With r²SCAN, we obtain for orthorhombic BaHfS3 (Pnma) a B/G of 1.72, a longitudinal wave velocity of 4.18 km/s, a transverse wave speed cT of 2.39 km/s, an average speed of sound of 2.65 km/s, a θD of 272 K and a minimum lattice contribution to the thermal conductivity of 0.59 W/mK.
Calculations on rhombohedral Sr3Rh2P (R-3c) with r²SCAN yield a reflectance at 450 nm of 42 %, a reflectance at 550 nm of 38 %, a reflectance at 633 nm of 40 % and a reflectance at 650 nm of 41 %.
Calculations on orthorhombic RaCoO2Br (Cmcm) with r2SCAN+U yield a nearest-neighbour bond length d(Co–O) of 1.84 Å, a nearest-neighbour bond length d(Ra–O) of 2.82 Å and a nearest-neighbour bond length d(Ra–Br) of 3.39 Å.
Calculations on Sc4Zr (I4/m) with r²SCAN yield a hyperbolic bandwidth of 0.00 eV and a mean interband ε″ (800–2500 nm) of 38.